Calculated properties

PBEsol on HSE06 geometries run on C [Fd-3m], Al on C's site, charge 0, spin 1/2, about C3v symmetry, nucleus: Al with 4 C at 1.77 to 1.84 Å, part of the defect, 1.84 Å from the atom with the most spin finished: ²⁷Al quadrupolar coupling constant = 18.0 MHz, Voronoi atomic spin population ρ = 0.052 electrons
HSE run on beta-Si3N4 [P63/m], Al on Si's site next to interstitial H, charge -1, spin 1/2, about Cs symmetry, nucleus: Al with 4 N at 1.83 to 1.84 Å, part of the defect, 2.59 Å from the atom with the most spin (remark: this charge is never the stable one) finished: ²⁷Al quadrupolar coupling constant = 2.67 MHz, asymmetry of the EFG tensor = 0.38, Voronoi atomic spin population ρ = -0.002 electrons, p-orbital spin population in the atom's PAW sphere = -0.001 electrons
DD-PBE0 on HSE06 geometries run on α-aluminum(III) oxide [R-3c, #167], yttrium at the aluminum position (Y(Al)), charge +1, spin 1/2, about C1 symmetry, nucleus: Al with 5 O at 1.79 to 2.00 Å, 2.34 Å from the atom with the most spin (remark: the sign means little, as η is near 1) finished: ²⁷Al quadrupolar coupling constant = -6.92 MHz
r2SCAN on HSE06 geometries run on polar orthorhombic hafnium(IV) oxide [Pca2_1, #29], aluminum at the hafnium position (Al(Hf)), charge +1, spin 1, about C1 symmetry, nucleus: Al with 6 O at 1.92 to 2.02 Å, part of the defect, 1.96 Å from the atom with the most spin (remark: a lower, rearranged state exists; the electron may be partly the host's own) finished: ²⁷Al quadrupolar coupling constant = 5.91 MHz, Voronoi atomic spin population ρ = -0.015 electrons
r2SCAN on HSE06 geometries run on AlN (aluminium nitride), hydrogen interstitial defect (H(i)), charge 0, spin 1/2, about C3v symmetry, nucleus: Al with 4 N at 1.88 to 1.90 Å, 3.96 Å from the atom with the most spin, mean of 3 alike (remark: this charge is never the stable one) finished: ²⁷Al quadrupolar coupling constant = 1.75 MHz, Voronoi atomic spin population ρ = 0.012 electrons
r2SCAN on HSE06 geometries run on sinoite (disilicon dinitride oxide), aluminum at the silicon position (Al(Si)), charge 0, spin 1/2, about C1 symmetry, nucleus: Al with 1 O at 1.69 Å and 3 N at 1.80 to 1.93 Å, part of the defect, 1.93 Å from the atom with the most spin finished: ²⁷Al quadrupolar coupling constant = 12.0 MHz, Voronoi atomic spin population ρ = -0.007 electrons
r2SCAN on HSE06 geometries run on alpha-quartz silicon(IV) oxide [P3_221, #154], aluminum–boron defect pair (Al(Si)–B(Si)), charge -1, spin 1/2, about C1 symmetry, nucleus: Al with 4 O at 1.70 to 1.84 Å, part of the defect, 1.84 Å from the atom with the most spin (remark: HSE06, which gave the structure, may spread the hole too far) finished: ²⁷Al quadrupolar coupling constant = 8.50 MHz, Voronoi atomic spin population ρ = -0.005 electrons
PBEsol on HSE06 geometries run on monoclinic HfZrO4 (hafnium zirconate) [Pc, #7], aluminum–vacancy defect pair (Al(Hf)–V(O)), polar orthorhombic phase, Hf and Zr in alternate (001) planes, charge +2, spin 1/2, on the O site with 2 Hf and 2 Zr at a mean 2.19 Å, about C1 symmetry, nucleus: Al with 6 O at 1.91 to 1.96 Å, part of the defect, 1.94 Å from the atom with the most spin finished: ²⁷Al quadrupolar coupling constant = 2.85 MHz, Voronoi atomic spin population ρ = -0.006 electrons
HSE run on wurtzite ZnO [P63mc], Al on Zn's site next to a vacancy of Zn, charge +1, spin 1, about Cs symmetry, nucleus: Al with 4 O at 1.73 to 1.81 Å, part of the defect, 4.8 Å from the atom with the most spin finished: ²⁷Al quadrupolar coupling constant = -5.71 MHz, asymmetry of the EFG tensor = 0.46, Voronoi atomic spin population ρ = 0.000 electrons
r2SCAN on HSE06 geometries run on tetragonal rutile tin(IV) oxide, aluminum at the tin position (Al(Sn)), charge +1, spin 1, about C1 symmetry, nucleus: Al with 6 O at 1.84 to 2.10 Å, part of the defect, 2.09 Å from the atom with the most spin finished: ²⁷Al quadrupolar coupling constant = 3.53 MHz, Voronoi atomic spin population ρ = -0.015 electrons
PBEsol on HSE06 geometries run on antiferrodistortive strontium titanium trioxide, aluminum at the titanium position (Al(Ti)), charge 0, spin 1/2, about C1 symmetry, nucleus: Al with 6 O at 1.88 to 1.95 Å, part of the defect, 1.92 Å from the atom with the most spin (remark: this charge is never the stable one; some of the distortion may be the host's own) finished: ²⁷Al quadrupolar coupling constant = 2.86 MHz, Voronoi atomic spin population ρ = -0.005 electrons
DD-PBE0 on HSE06 geometries run on Si (elemental silicon), aluminum–chromium defect pair (Al(Si)–Cr(i)), charge +1, spin 2, about Cs symmetry, nucleus: Al with 4 Si at 2.36 to 2.55 Å and 1 Cr at 2.48 Å, part of the defect, 2.48 Å from the atom with the most spin finished: ²⁷Al quadrupolar coupling constant = -17.1 MHz, Voronoi atomic spin population ρ = 0.010 electrons